Computed values

Crystal, System, Functional, Remark, "Solute-induced change in the work of separation per solute atom in the Rice-Wang model, lowest-energy site on either fracture surface (negative = embrittling) [eV]", "Change in ideal work of separation per area, solute in its most stable free-surface site on either side [J/m2]"
Pd at the Σ5 (001) twist grain boundary in bcc Mo, one solute atom per 0.99 nm², r2SCAN meta-GGA, only its sign was checked against measurements, -0.85, -0.14